Hf6Fe5Ni [Immm], (001) surface plane, 6.6 Å thick by r²SCAN (remark: doubtful: the cells may be in different spin or electronic states, so their differences needn't come from the stated change) -> surface energy 2.16 J/m2
Tl2ReCl2Br4 [C2/m], (001) surface plane, 11.8 Å thick by r²SCAN (remark: not the ground state) -> ionization energy 6.12 eV
InAl2As3 [Pmn21], (100) surface, 6.2 Å film by GGA-PBEsol -> surface energy 0.74 J/m2
RhCo3Ni2 [P3m1], (11-20) surface plane, 7.6 Å thick by HSE -> calculated band gap 0.00 eV
TiPdSi [Pnma], point defect Ag_Pd, on 1 of 8 sublattice sites by SevenNet-l3i5 (machine-learned potential) -> substitution energy 1.63 eV
Hg4S3Se [P3m1] by optB88-vdW -> calculated gap between filled and empty levels 0.000 eV
LaRhGa [P4/nmm] by HISS -> density of states within about 0.4 eV of the Fermi level 0.546 states/eV per atom
ZrGe [Pnma], Al substituting for Ge, 1 in 16 by GGA-PBEsol -> substitution energy 0.55 eV
Ni6In2BiSb [P-6m2], neutral point defect v_Ni (next to 2 In, 6 Ni and 3 Sb), supercell of 30 atoms by DFT-LDA -> density of states within about 0.4 eV of the Fermi level 0.622 states/eV per atom
Ag2ZnSnSTe3 [Cm] by r2SCAN+D3(BJ)-ATM -> calculated gap between filled and empty levels 0.111 eV
Zr3RuRh2 [P-3m1], Sc substituting for Zr (next to 5 Rh and 3 Ru), 1 in 18 by r²SCAN -> density of states within about 0.4 eV of the Fermi level 0.801 states/eV per atom
RbFeO6I [P312], (11-20) surface plane, 7.5 Å thick by r²SCAN -> largest spin moment on one atom 4.005 μB
Hf3GeCN [P-3m1], point defect O_N, O doping level: 25% by r²SCAN -> lattice constant a 3.249 Å, lattice constant c 18.83 Å, mean distance from the doped site to its 6 nearest neighbours 2.329 Å, change in volume per atom 0.250 %
Au7CuSn8 [P-3m1], neutral Au vacancy (site 2 of 4), 48-atom cell by r²SCAN -> density of states within about 0.4 eV of the Fermi level 0.344 states/eV per atom
BaSrPdAg [F-43m], neutral point defect v_Sr, supercell size: 32 atoms, reference: pure elements by HSE (remark: doubtful: it includes the strain energy of another functional's geometry) -> defect formation energy 1.21 eV
SrZrP2O8 [P-1], point defect Hf_Zr, on 1 of 4 sublattice sites by DD-RSH-CAM -> calculated widest gap near the Fermi level 8.553 eV, calculated gap between filled and empty levels 8.553 eV